Task: estimate the WC result for a (100)-oriented surface of orthorhombic beryllium silicon nitride (slab thickness = 7.5 Å).
Answer: calculated smallest valence-to-conduction band gap at the same k-point 2.635 eV

Task: estimate the rVV10 result for a 2D form of GeS3Si (P2_1/c) (1 layer thick).
Answer: cleavage energy 0.37 J/m^2

Q: What does r2SCAN+SOC give for a (100)-oriented surface of K2NiF4-type strontium orthotitanate (slab thickness = 3.9 Å)?
A: The ionization potential (IP) is 4.33 eV.

Q: What does LDA give for a (001)-oriented surface of Ba3Pd2Zn4 (C2/m) (slab thickness = 8.8 Å)?
A: The surface energy per unit area is 0.81 J/m^2.

Q: What does AM05 give for Lu substituting for Y in Y2Pt9Sb (P4/mmm) (1 in 4)?
A: The electronic density of states near the Fermi level (within about 0.4 eV) is 0.513 states/eV per atom.

Q: What does HSE06 give for a Ga_P (q = 0) center (site 3 of 3) in AsGa8P6Sb (Amm2) (periodic cell with 32 atoms)?
A: The calculated energy of the lowest unoccupied state relative to the highest occupied state is 0.000 eV.

Q: What does r2SCAN0 give for ScLiHfSe4 (Imma)?
A: The calculated band gap is 2.51 eV.

Q: What does PBEsol give for BaGe2Ni (R-3m)?
A: The electronic density of states near the Fermi level (within about 0.2 eV) is 0.439 states/eV per atom and the mean carrier speed at the Fermi energy is 5.178 10⁵ m/s.

Task: estimate the PBEsol result for a neutral Al vacancy in YCuAl (P-62m) (27-atom cell, from the pure elements).
Answer: defect formation enthalpy ΔHf 2.21 eV

Q: What does PBEsol give for Ag7AuHf2 (Amm2) (remark: doubtful: it relaxed to a cell whose proportions differ from the given one's by over 8%)?
A: The electronic density of states near the Fermi level (within about 0.4 eV) is 0.511 states/eV per atom and the excess enthalpy over a mechanical mixture of I4/mmm HfAu4 and I4/mmm HfAg4 is 14.66 meV/atom.

Task: estimate the GFN1-xTB (tight binding) result for NbSeTi (P4/nmm).
Answer: electronic density of states near the Fermi level (within about 0.4 eV) 2.545 states/eV per atom

Task: estimate the r2SCAN result for a V_O (q = 0) center (site 1 of 2) in Ba3Cu2O5S2Sc2 (I4/mmm) (periodic cell with 28 atoms).
Answer: average outward relaxation of the first-neighbor shell around the defect -0.039 Å and maximum atomic displacement in the host lattice 0.045 Å